When Ga4 La1 Na1 S8 (Fddd, No. 70) is calculated with DFT (r2SCAN), the energy above the ground-state hull is 0.0 meV/atom, the atomization energy per atom is 4.11 eV atom⁻¹ and the volumetric mass density is 3.63 g/cc.
We ran DFT (r2SCAN) on Ir2NiGe (Fmmm) and found that its magnitude of the Ge quadrupole coupling constant is 7.24 MHz and its highest pure quadrupole resonance frequency of germanium is 1.16 MHz.